First-principles data

Within r2SCAN ΔSCF on r2SCAN+rVV10 geometries, a surface C atom (bonded to 3 H, and to C of the adsorbate; 0.3 Å below the adsorbate-free surface's top heavy atom) beside reacted acetic acid (turned into C3H7O2 (with CH3 from the slab, on Si)) on amorphous SiO2 with 2.1 OSiMe3 and 2.1 OH per nm² (adsorbate coverage of 0.69 per nm²) (remark: its lab check passed, but had no case like this; one small patch, and a learned potential made the glass; the surface is metastable, as it has a lower form; other products may be lower) is found to have a core-level C 1s binding energy (from the vacuum level of the adsorbate-free surface, calibrated to one measured line) of 289.54 eV.